Simulation summary

1. Pd6AuSb (P4/mmm): DFT-r2SCAN average interband ε₂ between 800 and 2500 nm 48
2. Sr2Ru2BP2 (C2/m): DFT-r2SCAN average interband ε₂ between 800 and 2500 nm 13
3. Y3Au4Ge2Si2 (Immm): DFT-r2SCAN average interband ε₂ between 800 and 2500 nm 23
4. Ba2AgGa3Ge4 (P-4m2): DFT-r2SCAN average interband ε₂ between 800 and 2500 nm 24